Simulation summary

According to DD-r2SCAN + one-dimensional multiphonon theory with HSE06 coupling, Mg on Si's site next to Si on C's site in 4H-SiC (P63mc) (on the quasi-cubic site of C and the quasi-cubic site of Si, net spin 2 μB at charge +2 and 1 μB at charge +1, in a metastable form at charge +1) (remark: one charge is never the lowest (negative U); it has rearranged away from the named sites; from an extrapolated curve; other routes probably dominate; such values missed their lab check badly, and real capture can be far faster) has a σn (direct multiphonon, 300 K, q = +2) of 4.5e-20 cm².
According to r2SCAN + one-dimensional multiphonon theory with HSE06 coupling, the Al_Ga-Be_Ga associate in α-gallium mononitride (total spin moment of 1 μB in the 0 charge state and 0 μB in the -1 charge state) (remark: one charge would lose its carrier to a band; from an extrapolated curve; other routes probably dominate; such values missed their lab check badly, and real capture can be far faster) has a direct NMP hole capture cross section, 300 K, charge state -1 of 1e-19 cm².